Simulation summary

Within r2SCAN meta-GGA, BeZn3S4(100) surface (I-42m, tetragonal) (t_film = 5.2 Å) is found to have an E_surf of 1.45 J/m2.
Within HSE06 hybrid DFT, ZrPt7Si2(100) surface (I4/mmm, tetragonal) (t_film = 6.0 Å) is found to have a vacuum work function of 5.05 eV.
Within HSE06 hybrid DFT, Hf4TaNb3N8 (Pm, monoclinic) is found to have an electronic DOS in a window of about ±0.4 eV centered on the Fermi energy of 0.182 states/eV per atom.
Within r2SCAN+rVV10, Sc incorporated on the Ta sublattice (ScTa) in Cu3Au-type TaIr3 (on 1 of 8 sublattice sites) (remark: doubtful) is found to have a substitution energy E_sub of -0.20 eV.
The neutral S self-interstitial (S_i) in HgIn2S4 (I41/amd, tetragonal) (28-atom supercell) was studied in r2SCAN-L (remark: doubtful), where its net μ_spin per cell equals 0.101 μ_B and its largest single-site spin moment (m_max) equals 0.032 μ_B.
Within GGA-PBEsol, Hg substituting for In (site 3 of 5) in In5N3P2 (Cm) (1 in 15) is found to have a substitution energy E_sub of 0.72 eV.
Ba3GeO(100) surface (Pnma, orthorhombic) (t_film = 15.1 Å) was studied in SOGGA (remark: doubtful: it includes the strain energy of another functional's geometry), where its E_surf equals 0.47 J/m2.
Within r2SCAN meta-GGA, I incorporated on the Se sublattice (ISe) (site 2 of 2) in ordered ZnSe0.5Te0.5 (Cm, monoclinic) (12.5% I doping) is found to have a cell parameter a of 13.90 angstrom, a unit-cell edge length b of 4.254 angstrom, a unit cell dimension c of 7.246 angstrom, an average distance from the dopant site to its 4 nearest neighbors of 2.855 angstrom and a ΔV_atom/V_atom of 3.233 %.
Within r2SCAN-L, N incorporated on the O sublattice (NO) (site 1 of 3) in Mg5ZnO6 (R32, rhombohedral) (on 1 of 24 sublattice sites) is found to have a net μ_spin per cell of 1 μ_B and a largest single-site spin moment (m_max) of 0.509 μ_B.
A neutral vacancy on the N sublattice (VN) in Mo2N (Pmmn, orthorhombic) (nitrogen-rich, 24 atoms/cell) was studied in GGA-PBEsol, where its formation energy E_f equals 1.79 eV.
Mo6CuPt (Pm-3) was studied in HSE06 hybrid DFT, where its mixing energy relative to Mo3Pt and Mo3Cu in the Pm-3n structure equals -22.99 meV atom⁻¹.
Zn incorporated on the Pd sublattice (ZnPd) in Ti6PdAu (Pm-3, cubic) (on 1 of 4 sublattice sites) was studied in GGA-PBEsol, where its electronic DOS in a window of about ±0.4 eV centered on the Fermi energy equals 1.173 states/eV per atom.
Within TASK, neutral Ar at an interstitial site (Ar_i) in RbMgBiCl6 (P312, trigonal) (27-atom supercell) is found to have a calculated maximum gap around the Fermi energy of 5.072 eV and a calculated E_LUMO − E_HOMO of 5.072 eV.
TaPt2 (Immm, orthorhombic) was studied in r2SCAN+SOC, where its electronic DOS in a window of about ±0.2 eV centered on the Fermi energy equals 0.510 states/eV per atom and its Fermi-surface average of v_F equals 6.009 10⁵ m/s.
A neutral vacancy on the U sublattice (VU) in URuB4 (Cmmm, orthorhombic) (24-atom supercell) was studied in HSE06 hybrid DFT, where its electronic DOS in a window of about ±0.4 eV centered on the Fermi energy equals 0.208 states/eV per atom, its degree of spin polarisation around E_F equals 13.85 %, its net μ_spin per cell equals 4.669 μ_B and its largest single-site spin moment (m_max) equals 1.597 μ_B.
Within LAK, Re incorporated on the Lu sublattice (ReLu) in M-type LuTaO4 (C2/c, monoclinic) (25% Re doping) is found to have a net μ_spin per cell of 2 μ_B and a largest single-site spin moment (m_max) of 1.790 μ_B.